Calculated properties

HSE06 with spin–orbit coupling run on InAs1−xSbx (x = 0.125)/In0.25Al0.75As0.5625Sb0.4375 interface grown on In0.75Al0.25As(001) finished: valence band offset (InAs0.875Sb0.125 relative to In0.25Al0.75As0.5625Sb0.4375) = 0.223 eV, calculated bandgap of InAs0.875Sb0.125 = 0.139 eV
HSE06 with spin–orbit coupling run on InxGa1−xN (x = 0.1875)/AlxGa1−xN (x = 0.875) interface grown on Al0.1875Ga0.8125N(0001) (remark: this method failed a lab check: barrier for holes) finished: valence band offset (In0.1875Ga0.8125N relative to Al0.875Ga0.125N) = 0.819 eV
HSE06 with spin–orbit coupling run on InxGa1−xN (x = 0.375)/InxAl1−xN (x = 0.375) interface grown on In0.375Ga0.625N(10−10) (remark: this method failed a lab check: barrier for holes) finished: valence band offset (In0.375Ga0.625N relative to In0.375Al0.625N) = 0.200 eV
HSE06 with spin–orbit coupling run on AlN/AlxGa1−xN (x = 0.625) interface grown on AlN(0001) (remark: this method failed a lab check: barrier for holes) finished: valence band offset (AlN relative to Al0.625Ga0.375N) = -0.300 eV
a dielectric-dependent hybrid with spin–orbit coupling run on β-Al0.5In0.25Ga1.25O3/β-Al1.5In0.25Ga0.25O3 interface grown on β-Al1.25In0.5Ga0.25O3(−201) (remark: this method failed a lab check: barrier for holes) finished: valence band offset (β-Al0.5In0.25Ga1.25O3 relative to β-Al1.5In0.25Ga0.25O3) = 0.354 eV
HSE06 with spin–orbit coupling run on Zn0.9375Cd0.0625S0.25Se0.75/AlP interface grown on GaAs0.1875P0.8125(110) finished: valence band offset (Zn0.9375Cd0.0625S0.25Se0.75 relative to AlP) = 0.0569 eV, calculated bandgap of Zn0.9375Cd0.0625S0.25Se0.75 = 2.41 eV, calculated bandgap of AlP = 2.24 eV
HSE06 with spin–orbit coupling run on In0.625Al0.0625Ga0.3125As/In0.5Al0.5As0.0625P0.9375 interface grown on InP(001) finished: valence band offset (In0.625Al0.0625Ga0.3125As relative to In0.5Al0.5As0.0625P0.9375) = 0.505 eV, calculated bandgap of In0.625Al0.0625Ga0.3125As = 0.630 eV
a dielectric-dependent hybrid with spin–orbit coupling run on β-(InxGa1−x)2O3 (x = 0.25)/β-Ga2O3 interface grown on β-In0.25Ga1.75O3(010) (remark: this method failed a lab check: barrier for holes) finished: valence band offset (β-In0.5Ga1.5O3 relative to β-Ga2O3) = 0.00959 eV
HSE06 with spin–orbit coupling run on Mg0.125Zn0.875O/Cd0.25Zn0.75O on Mg0.1875Zn0.8125O(10−10) (remark: this method failed a lab check: barrier for holes) finished: valence band offset (Mg0.125Zn0.875O relative to Cd0.25Zn0.75O) = -0.164 eV
HSE06 with spin–orbit coupling run on AlxGa1−xN (x = 0.875)/AlN interface grown on Al0.375Ga0.625N(10−10) (remark: this method failed a lab check: barrier for holes) finished: valence band offset (Al0.875Ga0.125N relative to AlN) = 0.142 eV
a dielectric-dependent hybrid with spin–orbit coupling run on NaTaxSb1−xO3 (x = 0.25)/PbTiO3 interface grown on CaTiO3(001) finished: valence band offset (NaTa0.25Sb0.75O3 relative to PbTiO3) = -2.30 eV, calculated bandgap of NaTa0.25Sb0.75O3 = 4.85 eV, calculated bandgap of PbTiO3 = 2.16 eV
HSE06 with spin–orbit coupling run on Al0.25Ga0.75N/AlN on AlN(0001) (remark: this method failed a lab check: barrier for holes) finished: valence band offset (Al0.25Ga0.75N relative to AlN) = 0.642 eV
a dielectric-dependent hybrid with spin–orbit coupling run on β-AlxIn1−xGaO3 (x = 0.75)/β-(AlxGa1−x)2O3 (x = 0.75) interface grown on β-AlGaO3(001) (remark: this method failed a lab check: barrier for holes) finished: valence band offset (β-Al0.75In0.25GaO3 relative to β-Al1.5Ga0.5O3) = 0.326 eV
HSE06 with spin–orbit coupling run on AlAs1−xSbx (x = 0.75)/HgxZn1−xTe (x = 0.25) interface grown on GaSb(110) finished: valence band offset (AlAs0.25Sb0.75 relative to Hg0.25Zn0.75Te) = 0.0707 eV, calculated bandgap of AlAs0.25Sb0.75 = 1.46 eV, calculated bandgap of Hg0.25Zn0.75Te = 1.29 eV
HSE06 with spin–orbit coupling run on ZnO/Mg0.25Cd0.1875Zn0.5625O on Cd0.25Zn0.75O(10−10) (remark: this method failed a lab check: barrier for holes) finished: valence band offset (ZnO relative to Mg0.25Cd0.1875Zn0.5625O) = 0.143 eV
a dielectric-dependent hybrid with spin–orbit coupling run on β-Ga2O3/β-AlGaO3 interface grown on β-Al0.5Ga1.5O3(010) (remark: this method failed a lab check: barrier for holes) finished: valence band offset (β-Ga2O3 relative to β-AlGaO3) = -9.52e-05 eV